| Compound | Method | Remark | lg(k_des/s⁻¹) at T = 200 °C | lg(k_des/s⁻¹) at T = 300 °C | lg(k_des/s⁻¹) at T = 400 °C |
|---|---|---|---|---|---|
| AlClI2 on aluminum-terminated D0₂₃-structured ZrAl3(110) | detailed balance with unit sticking on r²SCAN+rVV10//rev-vdW-DF2 | the same calculation in rev-vdW-DF2 missed its lab check on binding energies; some starts fell apart, so it may be short-lived | -9.6 | -5.0 | -1.7 |